gas-phase dissociation RhCp(PF3) → Rh(PF3) + Cp
functional: ωB97M-V//ωB97X-D3(BJ)
remark: not checked against measurements; a ground state's spin is unsure
bond dissociation energy at 0 K: 2.78 eV

reaction MgH(g) → Mg(g) + H(g)
functional: PBE0-D3(BJ)//ωB97X-D3(BJ)
remark: not checked against measurements
bond dissociation energy at 0 K: 1.31 eV

vapor-phase elimination of atomic F from CH2FCHF to give C2H3F, parent molecule: 1,2-difluoroethyl radical
functional: B2GP-PLYP-D3(BJ)//ωB97X-D3(BJ)
remark: not checked against measurements
bond dissociation energy at 0 K: 1.93 eV

the gas-phase dissociation Ge2H6 → GeH2(GeH3) + H
functional: PBE0-D3(BJ)//ωB97X-D3(BJ)
remark: not checked against measurements
bond dissociation energy at 0 K: 3.36 eV

gas-phase dissociation Ni(CNMe) → Ni + CNMe, CNMe: methyl isocyanide
functional: B2GP-PLYP-D3(BJ)//ωB97X-D3(BJ)
remark: not checked against measurements; the double hybrid and the other functionals disagree
bond dissociation energy at 0 K: 2.61 eV

vapor-phase elimination of atomic F from CuF(OH) to give Cu(OH)
functional: B2GP-PLYP-D3(BJ)//ωB97X-D3(BJ)
remark: not checked against measurements; the double hybrid and the other functionals disagree
bond dissociation energy at 0 K: 3.21 eV

vapor-phase elimination of atomic Cl from SiFCl3 to give SiFCl2
functional: PBE0-D3(BJ)//ωB97X-D3(BJ)
remark: not checked against measurements
bond dissociation energy at 0 K: 4.68 eV

the gas-phase dissociation RuH2(CO)4 → RuH(CO)4 + H
functional: r2SCAN-D4//ωB97X-D3(BJ)
remark: not checked against measurements
bond dissociation energy at 0 K: 2.96 eV

reaction HfCl(g) → Hf(g) + Cl(g)
functional: PBE0-D3(BJ)//ωB97X-D3(BJ)
remark: not checked against measurements; an atom's spin-orbit lowering may be too small
bond dissociation energy at 0 K: 5.04 eV

the gas-phase dissociation IrCp(CO)(N2) → IrCp(CO) + N2
functional: PBE0-D3(BJ)//ωB97X-D3(BJ)
remark: not checked against measurements; a ground state's spin is unsure
bond dissociation energy at 0 K: 1.50 eV

vapor-phase elimination of atomic S from MoOS2 to give MoOS
functional: PBE0-D3(BJ)//ωB97X-D3(BJ)
remark: not checked against measurements
bond dissociation energy at 0 K: 4.11 eV

gas-phase dissociation ScCl2(SMe) → ScCl2 + SMe
functional: r2SCAN-D4//ωB97X-D3(BJ)
remark: not checked against measurements
bond dissociation energy at 0 K: 3.76 eV

gas-phase dissociation AuMe(PMe3) → AuMe + PMe3
functional: ωB97M-V//ωB97X-D3(BJ)
remark: not checked against measurements
bond dissociation energy at 0 K: 2.00 eV

gas-phase dissociation CuCl(SMe2) → Cu(SMe2) + Cl
functional: B2GP-PLYP-D3(BJ)//ωB97X-D3(BJ)
remark: not checked against measurements
bond dissociation energy at 0 K: 4.99 eV

gas-phase dissociation AlCl2(NHMe) → AlCl2 + NHMe
functional: CCSD(T)//ωB97X-D3(BJ)
remark: not checked against measurements
bond dissociation energy at 0 K: 4.32 eV

gas-phase dissociation Si(nPr)F3 → SiF3 + nPr
functional: ωB97M-V//ωB97X-D3(BJ)
remark: not checked against measurements
bond dissociation energy at 0 K: 4.26 eV

removal of PF3 from gaseous Ni(CO)2(PF3) to leave Ni(CO)2
functional: r2SCAN-D4//ωB97X-D3(BJ)
remark: not checked against measurements
bond dissociation energy at 0 K: 1.49 eV

the gas-phase dissociation TaO(OH) → Ta(OH) + O
functional: PBE0-D3(BJ)//ωB97X-D3(BJ)
remark: not checked against measurements
bond dissociation energy at 0 K: 8.10 eV

removal of SH from gaseous ZnH(SH) to leave ZnH
functional: CCSD(T)//ωB97X-D3(BJ)
remark: not checked against measurements
bond dissociation energy at 0 K: 3.75 eV

vapor-phase elimination of atomic Cl from SnHCl3 to give SnHCl2
functional: ωB97M-V//ωB97X-D3(BJ)
remark: not checked against measurements
bond dissociation energy at 0 K: 3.74 eV

gas-phase dissociation AlCl(NEt2) → Al(NEt2) + Cl
functional: ωB97M-V//ωB97X-D3(BJ)
remark: not checked against measurements
bond dissociation energy at 0 K: 3.21 eV

gas-phase dissociation Mg(OMe) → Mg + OCH3
functional: B2GP-PLYP-D3(BJ)//ωB97X-D3(BJ)
remark: not checked against measurements
bond dissociation energy at 0 K: 2.55 eV

gas-phase dissociation BH2Me → BHMe + H
functional: ωB97M-V//ωB97X-D3(BJ)
remark: not checked against measurements
bond dissociation energy at 0 K: 4.47 eV

removal of SiH3 from gaseous GeH2(SiH3) to leave GeH2
functional: ωB97M-V//ωB97X-D3(BJ)
remark: not checked against measurements
bond dissociation energy at 0 K: 2.02 eV

the gas-phase dissociation Ru(CO)3(py) → Ru(CO)3 + pyridine, py: pyridine
functional: B2GP-PLYP-D3(BJ)//ωB97X-D3(BJ)
remark: not checked against measurements
bond dissociation energy at 0 K: 1.83 eV

the gas-phase dissociation SnMe2(NMe2) → SnMe(NMe2) + CH3
functional: PBE0-D3(BJ)//ωB97X-D3(BJ)
remark: not checked against measurements
bond dissociation energy at 0 K: 1.25 eV

removal of OH from gaseous SiH3(OH) to leave SiH3
functional: r2SCAN-D4//ωB97X-D3(BJ)
remark: not checked against measurements
bond dissociation energy at 0 K: 4.98 eV

the gas-phase dissociation SeI2 → SeI + I
functional: r2SCAN-D4//ωB97X-D3(BJ)
remark: not checked against measurements
bond dissociation energy at 0 K: 1.51 eV

the gas-phase dissociation Ir(C5Me5)(CO)2 → Ir(C5Me5)(CO) + CO
functional: r2SCAN-D4//ωB97X-D3(BJ)
remark: not checked against measurements; a ground state's spin is unsure
bond dissociation energy at 0 K: 3.01 eV

gas-phase dissociation TeH(NMe2) → TeH + NMe2
functional: ωB97M-V//ωB97X-D3(BJ)
remark: not checked against measurements
bond dissociation energy at 0 K: 1.61 eV

the gas-phase dissociation Hhfac → CF3CCHC(O)CF3 + OH, parent molecule: hexafluoroacetylacetone (enol)
functional: B2GP-PLYP-D3(BJ)//ωB97X-D3(BJ)
remark: not checked against measurements
bond dissociation energy at 0 K: 5.19 eV

vapor-phase elimination of atomic Cl from BClI2 to give BI2
functional: PBE0-D3(BJ)//ωB97X-D3(BJ)
remark: not checked against measurements
bond dissociation energy at 0 K: 4.89 eV